DFT results

## isolated Al adatom on W(110) under 1.5% biaxial compressive strain
r2SCAN+rVV10 results
shortest distance to an W atom at the transition state of the lowest-barrier hop: 2.56 angstrom
h<sub>TS</sub> of the easiest hop (zero at the clean surface's outermost atom): 2.12 angstrom
Bader charge at the saddle point for the most favorable hop: 0.78 e
magnitude of the adatom's Hirshfeld magnetic moment (spin only) at the easiest hop's transition state: 0.00 μB